Q: What does HSE give for Pb3O2Br2 in Pnma?
A: The theoretical bandgap energy is 3.29 eV.

Task: estimate the r²SCANh result for rock-salt CoO in Fm-3m.
Answer: maximum local magnetic moment 2.58 μ_B, net magnetization 0.00 T and energy by which FM order is favored over the best competing order -77 meV per magnetic atom
In the lab, it shows an ordered moment of 3.8 μB (rock salt, for Co).

Task: estimate the r²SCANh result for Ca7Sn16NbO32 in Cm (remark: the magnetic order is undecided).
Answer: maximum local magnetic moment 1.24 μ_B and net magnetization 0.04 T

Q: What does HSE give for MgHg3S4 in P-43m?
A: The theoretical smallest direct gap is 1.37 eV and the theoretical band gap with SOC is 1.36 eV.

Q: What does r²SCAN+rVV10 give for Sr2HgSe3 in Cc?
A: The E_form is -1.57 eV atom⁻¹.

Task: estimate the r²SCAN+rVV10 result for the LiGe3AsTe5(010) surface in Cm.
Answer: surface energy γ 0.47 J/m²

Q: What does r²SCAN give for the Ru3Ir5(116) surface in I-4m2?
A: The surface energy γ is 2.97 J/m².

Task: estimate the r²SCAN result for a neutral vacancy on the Nb sublattice in ZrNbGa6 in P4/mmm.
Answer: ΔM_tot per vacancy 0.00 μ_B

Q: What does r²SCAN give for Ba3Ge4Ta6O26 in P-62m?
A: The total magnetic moment per atom is 0.00 μ_B/atom.

Task: estimate the r²SCAN result for the ordered ZnSe0.2S0.8(210) surface in I-4.
Answer: IP 6.23 eV

Task: estimate the r²SCAN result for Ba6SnSbN2 in P-6m2.
Answer: calculated density 5.36 g/cm3, decomposition energy (negative if stable) 15 meV per atom, atomisation energy per atom 3.66 eV atom⁻¹ and total density of states (TDOS) at E_F 0.63 per eV per atom

Q: What does r²SCAN+U, scaled to measurement give for MgZnSeS in P3m1?
A: The r2SCAN+U-derived photon energy of Mn(II) emission is 2.33 eV.

Task: estimate the r²SCAN result for Al32C in Pm-3m (no spin).
Answer: E_form 0.04 eV atom⁻¹

Task: estimate the r²SCAN result for DyPdAuSi2 in I-4m2.
Answer: calculated density 9.91 g/cm3, decomposition energy (negative if stable) -16 meV per atom and total density of states (TDOS) at E_F 0.29 per eV per atom

Q: What does HSE give for stranskiite (CuZn2(AsO4)2) (remark: the magnetic order is undecided)?
A: The maximum local magnetic moment is 0.76 μ_B, the net magnetization is 0.00 T and the energy by which FM order is favored over the best competing order is 0.0 meV per magnetic atom.

Task: estimate the r²SCAN result for Zr3WN6 in Ibca (elements: metals).
Answer: minimum anti-site pair energy -0.25 eV

Q: What does r²SCAN+rVV10 give for Zr2TiTe4 in C2/m?
A: The total magnetic moment per atom is 0.00 μ_B/atom.

Q: What does r²SCAN give for the KHoO2(10-17) surface in R-3m?
A: The surface energy γ is 0.78 J/m².

Task: estimate the r²SCAN+rVV10 result for a (100)-oriented surface of Y2O2Te (yttrium oxytelluride) in I4/mmm.
Answer: semilocal ionization energy 4.01 eV and depth of the conduction band minimum below the vacuum level in semilocal DFT 2.58 eV

Task: estimate the r²SCAN result for Bi4As2Se3 in P-3m1.
Answer: calculated density 7.61 g/cm3, decomposition energy (negative if stable) 24 meV per atom, atomisation energy per atom 2.72 eV atom⁻¹ and total density of states (TDOS) at E_F 0.09 per eV per atom

Q: What does r²SCAN give for the Ag2Au5(31-2) surface in C2/c?
A: The WF is 4.93 eV.

Task: estimate the r²SCAN, against HSE06's band edges result for interstitial H in SiP2O7 (silicon pyrophosphate) in P63/m.
Answer: donor ionisation energy (E_C − E_D) 3.49 eV, deepest defect transition level, from the nearer of the VBM and CBM 3.49 eV, acceptor CTL w.r.t. VBM 4.69 eV and defect formation energy of the +1 hydrogen interstitial at the valence band edge with respect to gaseous H2 -1.97 eV

Task: estimate the GGA-PBEsol result for Ni6PtSb in Fm-3m.
Answer: calculated density 11.58 g/cm3, decomposition energy (negative if stable) 3 meV per atom and total density of states (TDOS) at E_F 1.32 per eV per atom

Q: What does HSE give for AgGeSiP3 in Cm?
A: The theoretical bandgap energy is 0.33 eV.

Task: estimate the r²SCAN result for HfZr3N in Pmn21.
Answer: calculated density 8.06 g/cm3, decomposition energy (negative if stable) 17 meV per atom, atomisation energy per atom 6.47 eV atom⁻¹ and total density of states (TDOS) at E_F 0.61 per eV per atom

Q: What does r²SCAN give for CaPd6As4 in P-6m2?
A: The total magnetic moment per atom is 0.00 μ_B/atom.

Task: estimate the r²SCAN+rVV10 result for ZnIn2GeN4 in I-42m.
Answer: E_form -0.23 eV atom⁻¹

Q: What does r²SCAN+U give for a neutral vacancy on the O sublattice in Mg2NiIrO6 in R3 (O-rich)?
A: The defect formation energy is 3.21 eV.

Task: estimate the r²SCAN result for Sr3Cu2Ge3 in Cmcm.
Answer: modulus of rigidity 29 GPa and Young's modulus of elasticity 73 GPa

Q: What does r²SCAN give for CoSi31B16P16 in C2?
A: The calculated density is 2.74 g/cm3, the decomposition energy (negative if stable) is 86 meV per atom and the atomisation energy per atom is 4.90 eV atom⁻¹.

Task: estimate the r²SCAN+U result for K3MnO3 in P21/c.
Answer: maximum local magnetic moment 3.11 μ_B, net magnetization 0.00 T and energy by which FM order is favored over the best competing order -28 meV per magnetic atom

Q: What does RPBE give for the NdDy3(0001) surface in P63/mmc?
A: The hydrogen adsorption energy calculated with the RPBE functional is -0.85 eV.